When tetragonal Zr₂TiSi₂ [P4/mbm, no. 127] is calculated with r2SCAN, the volume is 17.8 Å³ per atom.
We ran r2SCAN on orthorhombic ordered Hg₀.₂₅Zn₀.₇₅S [Pmn2₁, no. 31] and found that its volume is 21.0 Å³ per atom.
We ran HSEsol on Y2ZrO5 [Pnma] and found that its volume is 11.4 Å³ per atom.
When tetragonal CuAl₅S₈ [P4̄2m, no. 111] is calculated with r2SCAN, the volume is 20.4 Å³ per atom.
When tetragonal Ca₂Pd₄As₃ [I4̄m2, no. 119] is calculated with r2SCAN, the volume is 19.7 Å³ per atom.
When monoclinic BeSnAsP [Cc, no. 9] is calculated with r²SCANh, the volume is 20.9 Å³ per atom.
We ran r2SCAN on hexagonal Mn₃Sn₂Ge [P6/mmm, no. 191] and found that its volume is 18.0 Å³ per atom.
We ran HSE06 on orthorhombic CaTi₂SnO₆ [Pmc2₁, no. 26] and found that its volume is 11.9 Å³ per atom.
We ran r2SCAN on NbMo [Cmmm] and found that its volume is 16.7 Å³ per atom.
When rhombohedral Sc₂HfN₂ [R3̄m, no. 166] is calculated with r2SCAN, the volume is 14.1 Å³ per atom.
When orthorhombic Na₂SnS₂ [Pnma, no. 62] is calculated with r²SCAN+rVV10, the volume is 25.2 Å³ per atom.
When GaSb3Te6 [R3m] is calculated with HSE06+D3, the volume is 29.0 Å³ per atom.